{"formula": "clean TiN(100)", "case": "reaction Ru(acac)2(CO)2 → C12H13O6Ru* + H* (by C-H scission, with the H going to the surface's N; Ru(acac)2(CO)2 = bis(acetylacetonato)dicarbonylruthenium) at a full inhibitor layer of aniline (bound by aniline → C6H6N* + ½ H2; 4.5 per nm²), less one molecule per cell,, slab cell with a surface area of 1.78 nm²", "xc": "r2SCAN+rVV10", "remark": "an unconfirmed saddle", "transition-state Bader charge of the reacting Ti atom [e]": 1.90, "transition-state Bader charge of the reacting N atom [e]": -1.71, "transition-state Bader charge of the reacting C atom [e]": -0.42, "transition-state Bader charge of the reacting H atom [e]": 0.36}